compound; symmetry; functional; result
BiRh2La; Pnma, no. 62; r²SCAN; "magnitude of the Bi quadrupole coupling constant 228 MHz; position of the highest-frequency peak in the bismuth NQR spectrum 37.6 MHz"
HfCe2Sr3P6; C2/m, no. 12; r2SCAN+rVV10 shifted to the HSE06 gap; "long-wavelength refractive index 3.61; clamped-ion dielectric permittivity ε(∞) 13.0; real refractive index (589 nm) 3.61; optical birefringence (λ → ∞) 0.450; Δn(589 nm) 0.779; direct absorption onset at α = 1 μm⁻¹ 1.36 eV"
CuCeOSe; P4/nmm, no. 129; r2SCAN shifted to the HSE06 gap; "calculated absorption onset energy minus bandgap 0.03 eV; direct absorption onset at α = 10 μm⁻¹ 3.08 eV; direct absorption coefficient at 589 nm 0.00 per μm; η_max of an ideal 0.5 μm thick solar cell (direct transitions only) 10.5 %"
Mn2Fe3Cr(PO4)6; P1; r2SCAN+U; "P–O nearest-neighbor distance 1.50 Å; Cr–O nearest-neighbor distance 1.84 Å; Fe–O nearest-neighbor distance 1.90 Å; Mn–O nearest-neighbor distance 2.02 Å"